Simulation summary

| formula | symmetry | case | functional | remark | ²⁹Si isotropic hf coupling (Axx + Ayy + Azz)/3 [MHz] | anisotropic HF interaction constant b for ²⁹Si (defined by A∥ = a + 2b) [MHz] |
|---|---|---|---|---|---|---|
| 3C-SiC | F-43m | P on Si's site next to a vacancy of C, 3C polytype, charge 0, spin 1/2, about Cs symmetry, nucleus: Si with 3 C at 1.88 to 1.98 Å, 3.03 Å from the atom with the most spin, mean of 2 alike | PBEsol on HSE06 geometries | another electronic state than HSE06's; the isotropic part lacks core polarization | -1.04 | -2.03 |